{"compound": "a-Si:H (10% H, H12Si108 cell)", "system": "reaction Si-H + HF → Si-F + H2 of one molecule with one Si-H bond, at one representative 1.5 Å bond, attacked Si with bond lengths Si–H 1.50 Å and Si–Si 2.30, 2.30 and 2.36 Å, leaving H bonded to 1 Si", "method": "PBE0-D3(BJ) on r²SCAN+rVV10 geometries", "remark": "a learned potential made the glass", "calculated gap of the cell at Γ (before the molecule comes) [eV]": 2.33, "calculated gap of the cell at Γ (with the molecule beside it, before it reacts) [eV]": 2.33, "calculated gap of the cell at Γ (at the transition state) [eV]": 2.32, "calculated gap of the cell at Γ (in the product) [eV]": 2.33}
{"compound": "amorphous In-Ga-Zn oxide (In:Ga:Zn = 3:1:2)", "system": "In atom (bonded to 5 O; 2.58 Å from the defect) at interstitial H (charge +1; as a hydroxyl; nearest metals Ga at 2.4 Å, In at 2.6 Å, In at 2.6 Å, Zn at 2.7 Å and In at 2.8 Å)", "method": "r²SCAN", "remark": "not checked against measurements; a learned potential made the glass; without the cell's charged background, about 0.2 eV higher per unit of positive charge; with the core hole its sign may differ", "initial-state In 1s binding-energy shift (relative to its element's mean in the defect-free film) [eV]": 0.43, "initial-state In 1s binding-energy shift (relative to the same atom without the defect) [eV]": 0.36}
{"compound": "polar orthorhombic (Pca21) Hf0.5Zr0.5O2 with Ti on 6.25% of the cation sites", "system": "film constrained in plane to the (111) net of the polar phase, biaxially strained by +2%, own lowest-energy orientation, alloy modeled by one Hf15Zr15Ti2O64 SQS", "method": "r²SCAN+rVV10", "volume per cation site [Å³]": 34.03, "mean in-plane stress (positive if tensile) [GPa]": 5.6}
{"compound": "gaseous PtO", "system": "name: platinum monoxide", "method": "r²SCAN-D4//ωB97X-D3(BJ)", "remark": "the singlet is spin-contaminated, so the true gap is probably about twice this", "electronic energy of the singlet relative to the triplet [eV]": 0.31}
{"compound": "C2H4 adsorbed on Co/Si-terminated CoSi(100)", "method": "r²SCAN+rVV10//rev-vdW-DF2", "remark": "the same calculation in rev-vdW-DF2 missed its lab check; the slab's lower magnetic state isn't used", "adsorption energy (negative if bound) [eV]": -1.47, "formation energy (against CH4(g) and H2(g)) [eV]": 1.15}
{"compound": "silanol-terminated alpha-cristobalite SiO2 (101) surface, 4.9 OH nm⁻², all single silanols", "system": "etch step (*NH)(*O)2SiF + HCl(g) → (*O)2SiClF···*NH2 (HCl adding across the Si-N back bond; NH in place of one of the site's O neighbours), 1.63 nm² slab cell", "method": "transition-state theory on RPBE//r²SCAN+rVV10", "remark": "r2SCAN+rVV10 missed its lab check on barriers", "log10 of the rate of crossing the barrier in s⁻¹ (from the gas at 1 Torr, per free site, 25 °C)": -12.3, "log10 of the rate of crossing the barrier in s⁻¹ (from the gas at 1 Torr, per free site, 250 °C)": -6.1, "log10 of the rate of crossing the barrier in s⁻¹ (from the gas at 1 Torr, per free site, 600 °C)": -2.7}
{"compound": "α-Al2O3", "space_group": "R-3c", "system": "Ge on Al's site next to a vacancy of O, charge 0, spin 1/2, about C1 symmetry, nucleus: Al with 5 O at 1.82 to 1.98 Å, 3.18 Å from the atom with the most spin", "method": "DD-PBE0 on HSE06 geometries", "remark": "the isotropic part lacks core polarization", "isotropic ²⁷Al hyperfine coupling a [MHz]": 102, "axial ²⁷Al hyperfine coupling b (A∥ = a + 2b) [MHz]": 8.45}
{"compound": "Sr-doped polar orthorhombic Hf0.5Zr0.5O2 (Pca2₁) with Sr on 6.25% of cation sites and charge-compensating vacancies on 3.12% of O sites", "system": "(111) layer biaxially strained by -2%, one Hf15Zr15Sr2O62 quasirandom cell, no configurational averaging", "method": "r²SCAN", "remark": "not checked against measurements", "lattice constant a [Å]": 5.248, "lattice constant b [Å]": 5.035, "lattice constant c [Å]": 5.108}
{"compound": "bare Cu(111) surface", "system": "etch step HF(g) → F (on 3 Cu) + H (on 3 Cu) (HF breaking its H-F bond), 0.88 nm² slab cell", "method": "rev-vdW-DF2//r²SCAN+rVV10", "remark": "not checked against measurements", "adsorption energy before reaction (negative if bound) [eV]": -0.13, "reaction energy (from the separated reactants to the product) [eV]": -0.27}
{"compound": "amorphous InGaZnO4 of low density (4.75 g/cm³)", "system": "O atom (neighbours Ga at 1.84 Å (which has 4 O), In at 2.10 Å (4 O), In at 2.15 Å (6 O); 2.65 Å from the defect) at an O vacancy (charge 0; the missing O was bonded to 1 In, 1 Ga and 2 Zn; nearest metals Zn at 2.1 Å, Ga at 2.2 Å, In at 2.3 Å, Zn at 2.4 Å and Zn at 3.0 Å), 1 eV broadening, energy scale calibrated to ZnO's measured peak", "method": "r²SCAN with a full core hole", "remark": "such values missed their lab check; a learned potential made the glass", "onset of the O K-edge absorption (where the cross-section reaches 0.25 Mb) [eV]": 531.98, "centroid of the O K-edge absorption (over 528 to 548 eV) [eV]": 538.48, "peak energy of the O K-edge absorption (1st of 3 peaks) [eV]": 533.1, "peak energy of the O K-edge absorption (2nd of 3 peaks) [eV]": 536.4, "peak energy of the O K-edge absorption (3rd of 3 peaks) [eV]": 541.0}
{"compound": "amorphous HfAl2O5 network", "system": "one H2O molecule, TS geometry at one supercell's bottleneck, centred 1.72 Å from the nearest atom of the empty host, with a closest H–O contact of 1.45 Å", "method": "r²SCAN+rVV10", "remark": "a learned potential made the glass; bonds of the glass change; for the intact gas, which may also react with the glass; the gas reacts beyond the saddle", "harmonic wavenumber of the guest with the glass held still (7th highest mode) [cm-1]": 430, "harmonic wavenumber of the guest with the glass held still (8th highest mode) [cm-1]": 410}
{"compound": "gas-phase reaction SeI → Se + I", "method": "a collision-limit estimate on ωB97M-V//PBE0-D3(BJ)", "remark": "not checked against measurements; spin-orbit coupling is treated only roughly", "log10 of an upper bound on the high-pressure rate constant in s⁻¹ (200 °C)": -4.9, "log10 of an upper bound on the high-pressure rate constant in s⁻¹ (300 °C)": -1.5, "log10 of an upper bound on the high-pressure rate constant in s⁻¹ (400 °C)": 0.9}